Calculated properties

Calculations on an O vacancy paired with a Ti-on-Mg substitution in rock salt magnesia (charge 0, spin 1, about C4v symmetry, nucleus: Mg with 5 O at 2.09 to 2.11 Å, 4.08 Å from the atom with the most spin) with HSE06 yield a ²⁵Mg nuclear quadrupole coupling constant of 1.76 MHz, a η of 0.00, a Voronoi atomic spin population ρ of -0.035 electrons, a N_s↑ − N_s↓ in the atom's PAW sphere of -0.004 electrons, a N_p↑ − N_p↓ in the atom's PAW sphere of -0.003 electrons and an atomic d spin population ρ_d (PAW sphere) of -0.001 electrons.